An O atom (bonded to 2 In and 1 Ga; 3.41 Å from the defect) at an O vacancy with one H 3.3 Å away (charge -1; as H on metal; the missing O was bonded to 1 In and 2 Ga; the metals nearest to the vacant site are In at 1.5 Å, Ga at 1.7 Å, Ga at 2.7 Å, Ga at 3.5 Å and In at 3.7 Å) in amorphous indium-gallium oxide (1:1 In:Ga) was studied in DFT (r2SCAN) (remark: such values missed their lab check; a learned potential made the glass; metals trap two of the electrons, and in HSE06 such forms are almost never as stable as charge +1), where its nuclear quadrupole coupling constant C_Q of ¹⁷O equals 5.42 MHz and its electric field gradient asymmetry parameter equals 0.43.

Within HSE06 on r2SCAN geometries, an O atom (bonded to 4 In; 2.88 Å from the defect) at interstitial H (charge -1; as H on metal; nearest metals In at 1.7 Å, In at 1.8 Å, In at 2.7 Å, Zn at 3.4 Å and Zn at 3.6 Å) in amorphous indium-zinc oxide (5:1 In:Zn) (remark: such values missed their lab check; a learned potential made the glass; usually not the lowest form at this charge) is found to have a nuclear quadrupole coupling constant C_Q of ¹⁷O of 2.01 MHz.

An O atom (bonded to 4 In; to 3 In without the defect; 3.73 Å from the defect) at interstitial H (charge -1; as H on metal; nearest metals In at 1.8 Å, In at 1.9 Å, Zn at 2.6 Å, In at 3.2 Å and Zn at 3.5 Å) in amorphous indium-zinc oxide (2:1 In:Zn) was studied in HSE06 on r2SCAN geometries (remark: such values missed their lab check; a learned potential made the glass; usually not the lowest form at this charge), where its nuclear quadrupole coupling constant C_Q of ¹⁷O equals 2.95 MHz.

An O atom (bonded to 2 In and 2 Zn; 2.53 Å from the defect) at an O vacancy holding one H (charge -1; as H on metal; the missing O was bonded to 3 In and 1 Zn; nearest metals In at 2.0 Å, In at 2.0 Å, Zn at 2.3 Å, In at 2.7 Å and Zn at 3.2 Å) in amorphous indium gallium zinc oxide with an atomic ratio of In:Ga:Zn = 4:2:3 was studied in DFT (r2SCAN) (remark: such values missed their lab check; a learned potential made the glass; it may ionize in a larger cell; metals trap two of the electrons, and in HSE06 such forms are almost never as stable as charge +1), where its nuclear quadrupole coupling constant C_Q of ¹⁷O equals -3.65 MHz and its electric field gradient asymmetry parameter equals 0.63.

An O atom (bonded to 2 In and 1 Ga; to 2 In, 1 Ga and 1 Zn without the defect; 3.59 Å from the defect) at an O vacancy with one H 2.4 Å away (charge -1; as H on metal; the missing O was bonded to 1 Ga and 2 Zn; the metals nearest to the vacant site are Zn at 1.5 Å, Ga at 1.6 Å, Zn at 1.6 Å, Zn at 3.5 Å and Ga at 3.6 Å) in underdense amorphous InGaZnO4 of density 5.24 g/cm³ was studied in HSE06 on r2SCAN geometries (remark: such values missed their lab check; a learned potential made the glass; metals trap two of the electrons, and in HSE06 such forms are almost never as stable as charge +1), where its nuclear quadrupole coupling constant C_Q of ¹⁷O equals 4.48 MHz.

An O atom (bonded to 1 In and 3 Zn at 1.96 to 2.19 Å) in amorphous indium gallium zinc oxide with an atomic ratio of In:Ga:Zn = 2:1:3 (defect-free, quenched sample 5) was studied in DFT (r2SCAN) (remark: such values missed their lab check; a learned potential made the glass), where its nuclear quadrupole coupling constant C_Q of ¹⁷O equals -2.37 MHz and its electric field gradient asymmetry parameter equals 0.57.

Within LAK on r2SCAN geometries, an O atom (bonded to 2 In and 1 Zn; 3.83 Å from the defect) at interstitial H (charge -1; as a hydroxyl; nearest metals Zn at 2.4 Å, In at 2.6 Å, Ga at 2.6 Å, In at 2.7 Å and In at 2.9 Å) in amorphous In-Ga-Zn oxide (In:Ga:Zn = 3:1:1) (remark: such values missed their lab check; a learned potential made the glass; metals trap two of the electrons, and in HSE06 such forms are almost never as stable as charge +1; includes a lasting rearrangement of the glass) is found to have a nuclear quadrupole coupling constant C_Q of ¹⁷O of 3.61 MHz.

Within LAK on r2SCAN geometries, an O atom (bonded to 4 Zn; 2.67 Å from the defect) at an O vacancy (charge +2; the missing O was bonded to 1 Ga and 3 Zn; nearest metals Zn at 2.1 Å, Zn at 2.3 Å, Zn at 2.5 Å, Ga at 3.1 Å and Zn at 3.3 Å) in amorphous gallium-zinc oxide (1:2 Ga:Zn) (remark: such values missed their lab check; a learned potential made the glass; includes a lasting rearrangement of the glass) is found to have a nuclear quadrupole coupling constant C_Q of ¹⁷O of 3.49 MHz.